Calculated properties

monoclinic AuGeO5Ta in C2/c, No. 15 was studied in DFT-r2SCAN, where its average of the 7 shortest interatomic distances from the Au site equals 2.618 Å.